According to r2SCAN+rVV10, a neutral F interstitial in CdSbO3 (R3) (30-atom cell, from the pure elements) (remark: doubtful: it includes the strain energy of another functional's geometry) has an E_f of -2.5 eV.

At the vdW-DF2 level, the neutral Al vacancy (next to 6 Al and 6 Cu) in rhombohedral Al3Cu3Pt (No. 160) (28-atom simulation cell, with respect to the elemental phases) (remark: doubtful: it includes the strain energy of another functional's geometry) shows an E_f of 0.5 eV.

According to PBEsol, Cd substituting for Mg (next to 6 Ga and 6 Mg) in hexagonal GaMg2 (No. 189) (1 of 24 replaced) has an energy of substitution of 0.0 eV.

According to HSE06, Se substituting for Te in a sheet of zirconium monotelluride (ZrTe) (1 of 18 replaced) (remark: doubtful) has a calculated largest energy gap near the Fermi level of 0.281 eV and a calculated energy gap between occupied and unoccupied states of 0.281 eV.

According to PBEsol, a neutral O interstitial in cubic FeScBa2O6 (No. 225) (40-atom simulation cell) (remark: not the ground state) has a net spin magnetic moment per cell of 12 μ_B and a maximum site-projected spin moment of 2.161 μ_B.

According to r2SCAN, orthorhombic Ca2Cs2H2ClF3 (No. 69) has a direction-averaged hole mass m_h (harmonic mean) of 1.003 m₀, a G_VRH of 23.39 GPa, a Young's modulus (Voigt–Reuss–Hill average) of 57.91 GPa, a Poisson's ratio (Voigt–Reuss–Hill average) of 0.238, a longitudinal sound speed in the polycrystalline material of 4.434 km/s and a polycrystalline shear wave velocity of 2.600 km/s.

According to PBEsol, orthorhombic MoSiGe (No. 65) has a D(E) averaged from about 0.4 eV below to about 0.4 eV above E_F of 0.182 states/eV per atom.

According to r2SCAN, tetragonal ZnPt4Co(110) (No. 123) (film thickness 7.7 Å) has a magnetic moment of 0.5 μ_B/atom.

According to BEEF-vdW, Ga substituting for Si (6-fold site) in trigonal Zr10Si7 (No. 162) (1 of 21 replaced) has a D(E) averaged from about 0.4 eV below to about 0.4 eV above E_F of 0.651 states/eV per atom.

At the r2SCAN level, the (101) surface of TaNb2O6 (P42/mnm) (8.6 Å film) shows a specific surface energy of 1.6 J m-2.

At the r2SCAN level, Zn substituting for Fe (site 2 of 5) in trigonal CoFe5 (No. 164) (2.5% Zn-doped) (remark: doubtful: the cells may be in different spin or electronic states, so their differences needn't come from the stated change) shows a D(E) averaged from about 0.4 eV below to about 0.4 eV above E_F of 1.002 states/eV per atom.

At the SG4 level, the (100) face of orthorhombic uranium borocarbide (UBC) (No. 63) (film thickness 5.4 Å) (remark: doubtful: it includes the strain energy of another functional's geometry) shows a specific surface energy of 3.1 J m-2.